AlSi4Mo5 (space group P4/mmm)
functional: PET-OMAD-S (machine-learned potential)
bulk modulus: 198 GPa

BeHg2Zn2Se5 (space group R3m)
functional: DFT (PBEsol)
bulk modulus: 59 GPa

ZnTlN3O6 (space group R3)
functional: SevenNet-l3i5 (machine-learned potential)
bulk modulus: 28 GPa

Mn3FeCo2 (space group P4/mmm)
functional: MACE-MPA-0 (machine-learned potential)
bulk modulus: 150 GPa

Hf5C4O (space group R-3m)
functional: r2SCAN meta-GGA
bulk modulus: 233 GPa

CuTi2Sb3 (space group P-4m2), keeping the CuTa2Sb3 lattice
functional: PET-OMAD-S (machine-learned potential)
bulk modulus: 95 GPa

Pd15AgSn4 (space group P4/mmm)
functional: r2SCAN meta-GGA
bulk modulus: 164 GPa

Hf5Pt4Au (space group P4/mmm)
functional: DFT (PBEsol)
bulk modulus: 186 GPa

Ta2Si (space group I4/mmm)
functional: SOGGA
bulk modulus: 214 GPa

NaScSn2O6 (space group R3)
functional: DFT (PBEsol)
bulk modulus: 147 GPa

Na2CuBi3ZrS8 (space group C2/m)
functional: PET-OMat-S (machine-learned potential)
bulk modulus: 36 GPa

Ti2NbVO8 (space group P2/m)
functional: MACE-MPA-0 (machine-learned potential)
bulk modulus: 158 GPa

Nb3MoC4 (space group R-3m)
functional: DFT (PBEsol)
bulk modulus: 330 GPa

Li4CdN2 (space group C2/m)
functional: DFT-LDA
bulk modulus: 75 GPa

Mg2Pd (space group Fm-3m)
functional: DFT-LDA
bulk modulus: 65 GPa

Ni3AuC (space group Pm-3m), keeping the Ni3AuO lattice
functional: DFT (PBEsol)
bulk modulus: 214 GPa